## LuLi5 (C2/m)
DFT (PBEsol) results
electronic DOS in a window of about ±0.4 eV centered on the Fermi energy: 0.645 states/eV per atom
Hill shear modulus: 7.97 GPa
Young's modulus (Voigt–Reuss–Hill average): 20.93 GPa
highest phonon frequency at q = 0 for the cell used in the calculation: 340.3 1/cm
Poisson's ratio (Hill): 0.314
longitudinal wave velocity of the polycrystalline aggregate: 3.267 km s⁻¹

## As2O3 (C2, monoclinic)
rVV10 results
electron effective mass: 1.15 mₑ

## La3ZnAl3Si2 (P-62m, hexagonal)
DFT (PBEsol) results
formation energy from the elements: -0.56 eV per atom

## Mn2V3O8 (C2/m, monoclinic), Bi replacing Mn, sublattice concentration 1/4
DFT (r2SCAN) results
ΔE_sub: 2.34 eV

## Mg2ZnHgSi4As8 (Pm, monoclinic)
DFT (PBEsol) results
isotropic aggregate VS: 2.205 km s⁻¹
ΘD (elastic): 258.0 K

## MgFeIr2 (P4/mmm)
MS-B86bl results
electronic DOS in a window of about ±0.4 eV centered on the Fermi energy: 0.765 states/eV per atom
maximum atom-resolved spin moment: 2.440 μ_B

## Ba3Sr3Au4Zn4As8 (C2/m, monoclinic)
DFT (PBEsol) results
volume: 24.4 Å³ per atom

## Sc2RuPd (P4/mmm, tetragonal), (110) facet, 4.6 Å thick film
hybrid DFT (HSE06) results
remark: doubtful: it includes the strain energy of another functional's geometry
surface energy γ: 1.72 J/m²

## Fe7CoB4 (Amm2, orthorhombic), Mn replacing Fe (site 2 of 5), sublattice concentration 1/21
DFT (PBEsol) results
ΔE_sub: -0.06 eV

## V2In (I4/mmm), (110) surface, 4.5 Å film
DFT (LDA) results
vacuum work function: 4.77 eV

## Sc3InGa2Al4N10 (C2, monoclinic)
DFT (PBEsol) results
remark: doubtful: it relaxed to a cell whose proportions differ from the given one's by over 8%
electron effective mass: 0.36 mₑ

## HfP2O6F2 (P-3m1, trigonal)
SevenNet-l3i5+D3(BJ) (machine-learned potential) results
remark: without LO-TO splitting
highest phonon wavenumber at q = 0 (without LO–TO splitting): 1123 1/cm

## U2Ir2Ga (P4/mbm)
PBEsol+SOC results
electronic DOS in a window of about ±0.4 eV centered on the Fermi energy: 1.916 states/eV per atom
maximum atom-resolved spin moment: 0.286 μ_B
largest magnitude of the atomic orbital moment μL: 0.475 μ_B

## Ta3NbC2N2 (P3m1), neutral C-on-N antisite (next to 4 Ta), 32-atom cell, from the pure elements
AM05 results
remark: doubtful: it includes the strain energy of another functional's geometry
defect formation enthalpy ΔHf: 1.94 eV

## BaNiSn (P213), (001) surface, 3.4 Å film
PET-OMat-S (machine-learned potential) results
surface energy γ: 0.66 J/m²

## CoAl3 (Cmcm, orthorhombic), neutral Al antisite on the Co site, simulation box of 24 atoms
DFT (r2SCAN) results
average outward movement of the atoms coordinating the defect site: 0.073 Å
displacement d_max of the most displaced host atom: 0.290 Å